Simulation summary

We ran GGA-PBE on Hf2Ti3C5 [R-3m, rhombohedral] (biaxially strained by -1% in the (0001) plane) and found that its length of lattice vector a is 3.135 Å, its c is 38.77 Å, its ρ_calc is 8.466 g/cm3, its average nearest-neighbor distance is 2.216 Å, its shortest C–X distance (X in the first shell) is 2.192 Å and its longest C–neighbour distance in the first coordination sphere is 2.273 Å.

We ran GGA-PBEsol on B2 TiFe and found that its length of lattice vector a is 2.917 Å, its ρ_calc is 6.942 g/cm3, its average nearest-neighbor distance is 2.526 Å, its shortest Fe–X distance (X in the first shell) is 2.526 Å and its longest Fe–neighbour distance in the first coordination sphere is 2.526 Å. Experimentally, TiFe (Pm-3m) has a = 2.976 Å (superlattice lines not definitely detectable, X-ray diffraction) and a density of 6.5 g/cm³ (CsCl type).

We ran DFT-LDA on Pt5NiGe2Si2 [Cm, monoclinic] (biaxially strained by -1% in the (001) plane) and found that its length of lattice vector a is 11.81 Å, its lattice constant b is 3.295 Å, its c is 7.425 Å, its ρ_calc is 14.21 g/cm3, its average nearest-neighbor distance is 2.431 Å and its shortest Ni–X distance (X in the first shell) is 2.409 Å.

We ran GGA-PBEsol on NbZr2O6 [I4/mmm, tetragonal] (biaxially strained by +3.6% in the (110) plane) and found that its length of lattice vector a is 3.599 Å, its c is 15.54 Å, its ρ_calc is 6.135 g/cm3, its average nearest-neighbor distance is 2.209 Å, its shortest Zr–X distance (X in the first shell) is 2.225 Å and its longest Zr–neighbour distance in the first coordination sphere is 2.231 Å.